First-principles data

the aqueous cleavage of the In-O bond of In(OH)2(H2O)-OSi(OH)3 (a cluster model of a silicate of In) by H2O2 (keeping its O-O bond) (3 further explicit waters, etchant at 1 mol/L, a path on which the metal first binds the new group) was studied in ωB97M-V/SMD//B3LYP-D4 (remark: this method missed its lab check; includes the metal's uptake of water; the metal may hold too few waters; forms with a further bridge, which can be much lower, were left out), where its electronic energy of the reactant complex relative to the separated reactants equals -107.5 kJ/mol, its electronic energy of the first transition state relative to the separated reactants (In-O forms) equals -88.6 kJ/mol, its electronic energy of the first intermediate relative to the separated reactants (with the bond whole and a new group other than water on the metal) equals -95.0 kJ/mol, its electronic energy of the second transition state relative to the separated reactants (2 H transfers) equals -63.3 kJ/mol, its electronic energy of the second intermediate relative to the separated reactants (with the bond whole and a new group other than water on the metal) equals -106.0 kJ/mol and its electronic energy of the third transition state relative to the separated reactants (2 H transfers) equals -54.4 kJ/mol.

H₃O⁺-assisted hydrolysis of Si(GeH₃)₃–OH (a cluster mimicking SiGe) at the Si–O bond in water (extra explicit waters: 3, etchant: 1 M, mechanism: associative) was studied in ωB97M-V/SMD//B3LYP-D4 (remark: this method missed its lab check; probably too high, as the hydronium must stay beside the bond), where its electronic energy of the reactant complex relative to the separated reactants equals -38.9 kJ/mol, its electronic energy of the first transition state relative to the separated reactants (Si-O forms and H transfer) equals -4.2 kJ/mol, its electronic energy of the intermediate relative to the separated reactants (adduct) equals -4.9 kJ/mol, its electronic energy of the second transition state relative to the separated reactants (Si-O breaks and H transfer) equals -2.9 kJ/mol and its electronic energy of the product complex relative to the separated reactants equals -39.0 kJ/mol.

Within ωB97M-V/SMD//B3LYP-D4, the aqueous cleavage of the Si-Si bond of SiF3-Si(SiH3)(GeH3)2 (a cluster model of SiGe) by HF2⁻ (3 further explicit waters, etchant at 1 mol/L, associative path) (remark: this method missed its lab check) is found to have an electronic energy of the reactant complex relative to the separated reactants of -41.2 kJ/mol, an electronic energy of the first transition state relative to the separated reactants (Si-F forms) of -42.3 kJ/mol, an electronic energy of the first intermediate relative to the separated reactants (adduct) of -80.0 kJ/mol, an electronic energy of the second transition state relative to the separated reactants (Si-F forms and H transfer) of -66.7 kJ/mol, an electronic energy of the second intermediate relative to the separated reactants (adduct) of -94.3 kJ/mol and an electronic energy of the third intermediate relative to the separated reactants (with the bond broken and a new group on the center) of -70.8 kJ/mol.

hydrolysis of the silicon-oxygen (Si-O) bond of the SiO₂ model cluster Si(OSiH₃)₃-OH in water, promoted by NH₄⁺ (extra explicit waters: 3, etchant: 1 M, mechanism: associative) was studied in ωB97M-V/SMD//B3LYP-D4 (remark: this method missed its lab check), where its electronic energy of the reactant complex relative to the separated reactants equals -40.9 kJ/mol, its electronic energy of the first transition state relative to the separated reactants (Si-O forms and 2 H transfers) equals 15.2 kJ/mol, its electronic energy of the intermediate relative to the separated reactants (adduct) equals 2.0 kJ/mol, its electronic energy of the second transition state relative to the separated reactants (Si-O breaks and H transfer) equals 9.2 kJ/mol and its electronic energy of the product complex relative to the separated reactants equals -40.4 kJ/mol.

Within ωB97M-V/SMD//B3LYP-D4, the aqueous oxidation of the Si-H bond of Si(SiH₃)F₂-H (a cluster model of silicon) by H₂O₂ with F⁻ (3 additional explicit water molecules, 1 M preassociated etchant, stepwise oxidation) (remark: this method missed its lab check) is found to have an electronic energy of the reactant complex relative to the separated reactants of -39.2 kJ/mol, an electronic energy of the first transition state relative to the separated reactants (Si-O forms and H transfer) of -18.6 kJ/mol, an electronic energy of the intermediate relative to the separated reactants (adduct) of -43.0 kJ/mol, an electronic energy of the second transition state relative to the separated reactants (Si-F forms, H-O forms, Si-H breaks, O-O breaks and H transfer) of 21.9 kJ/mol and an electronic energy of the product complex relative to the separated reactants of -533.7 kJ/mol.

Within ωB97M-V/SMD//B3LYP-D4, the aqueous cleavage of the Si-O bond of Si(OSiH3)(OH)2-OH (a cluster model of SiO2) by F⁻ with NH4⁺ (3 further explicit waters, etchant at 1 mol/L, its parts already together, associative path) (remark: this method missed its lab check) is found to have an electronic energy of the reactant complex relative to the separated reactants of -61.1 kJ/mol, an electronic energy of the first transition state relative to the separated reactants (Si-F forms) of -31.8 kJ/mol, an electronic energy of the first intermediate relative to the separated reactants (adduct) of -57.8 kJ/mol, an electronic energy of the second transition state relative to the separated reactants (2 H transfers) of -5.7 kJ/mol, an electronic energy of the second intermediate relative to the separated reactants (adduct) of -20.8 kJ/mol and an electronic energy of the third transition state relative to the separated reactants (Si-O breaks and H transfer) of -11.4 kJ/mol.

hydrolytic Si–N scission mediated by aqueous NH₃ in a Si(NH₂)F₂-N(SiH₃)₂ cluster representing silicon nitride (extra explicit waters: 3, etchant: 1 M, mechanism: associative) was studied in ωB97M-V/SMD//B3LYP-D4 (remark: this method missed its lab check), where its electronic energy of the reactant complex relative to the separated reactants equals -25.4 kJ/mol, its electronic energy of the first transition state relative to the separated reactants (Si-O forms) equals -23.9 kJ/mol, its electronic energy of the first intermediate relative to the separated reactants (adduct) equals -43.0 kJ/mol, its electronic energy of the second transition state relative to the separated reactants (2 H transfers) equals -37.2 kJ/mol, its electronic energy of the second intermediate relative to the separated reactants (adduct) equals -99.1 kJ/mol and its electronic energy of the third transition state relative to the separated reactants (H transfer) equals -68.6 kJ/mol.